Calculated properties

With HSEsol, we obtain for Se$_{3}$S in P3$_{1}$21, no. 152 a formation energy of 0.03 eV atom⁻¹.

Calculations on Y3GeS2 in P3112 with r2SCAN meta-GGA yield an ω$_{p}$,mid/ω$_{p}$,max (principal values) of 1, a fraction of incident solar radiation absorbed by a flat surface of 60 %, a daylight transmittance at a film thickness of 10 nm of 51 %, a quasi-static Q$_{LSPR}$ (−ε$_{1}$/ε$_{2}$) at 633 nm of 0.00, a reflectance R at λ = 633 nm of 29 % and a 633 nm reflectivity contrast between light polarizations of 2 points.

Calculations on PbIn2Te3 in Immm with r²SCAN+rVV10 yield a calculated bandgap of 0.00 eV.

With r2SCAN meta-GGA, we obtain for Fe$_{2}$Dy$_{3}$B$_{10}$ in P2/m, no. 10 an elastic shear modulus of 167 GPa and a modulus of elasticity in tension of 386 GPa.

In experiments on YOF (phase not stated), the density is 5.18 g/cm³. With r2SCAN meta-GGA, we obtain for YOF in P2$_{1}$/m, no. 11 a theoretical density of 4.87 g/cm^3, an E$_{compound}$ − E$_{competing}$ phases of 26 meV atom⁻¹ and an atomisation energy per atom of 6.80 eV atom⁻¹.

With r2SCAN meta-GGA, we obtain for Nb$_{2}$TiB in Cmcm, no. 63 a cell volume per atom of 14.3 Å³ per atom.

With HSE06, with r²SCAN's spin-orbit correction, we obtain for SnMgAsP in I2$_{1}$2$_{1}$2$_{1}$, no. 24 (wavelength: 470, thickness: 500, diameter: 20, bias: 1.2, gap: HSE06, bands: semilocal) a calculated energy gap of the photodiode's absorbing layer of 1.62 eV.

Calculations on Ca3GeCl3 in Pm-3m with r²SCAN+rVV10 yield a B$_{0}$ of 38 GPa.

Calculations on HfScC$_{2}$ in R$\bar{3}$m, no. 166 with r2SCAN meta-GGA yield a cell volume per atom of 12.6 Å³ per atom.

With HSE06 hybrid DFT, we obtain for PbAs$_{2}$Te$_{4}$ in C2/m, no. 12 a calculated minimum vertical gap between the valence and conduction bands of 1.13 eV.

Calculations on Mo$_{2}$SnO$_{8}$ in P2$_{1}$/c, no. 14 with HSE06 hybrid DFT yield a calculated bandgap of 2.90 eV.

As measured, GaN (wurtzite, P63mc) has a thermal conductivity of 215 W/(m K) (in the basal plane, low defect density, natural isotopes) and a thermal conductivity of 225 W/(m K) (along c, low defect density, natural isotopes). Calculations on 4H-GaN with HSE06 hybrid DFT yield an a-axis lattice thermal conductivity at 300 K (BTE, HSE06) of 186.42 W/m-K, a κ$_{lat}$ along the b axis at 300 K from the phonon Boltzmann equation in HSE06 of 186.42 W/m-K, a κ$_{L}$ along c at 300 K (HSE06, phonon BTE) of 163.31 W/m-K, a cutoff MFP giving half of the total lattice thermal conductivity at 300 K by the BTE with the HSE06 hybrid functional of 280.5 nm, a directionally averaged lattice thermal conductivity κ$_{L}$ of the isotopically pure crystal at 300 K from the HSE06 phonon BTE of 246.43 W/m-K and a four-phonon scattering fraction for heat-carrying phonons at 300 K (BTE, HSE06) of 5.0 %.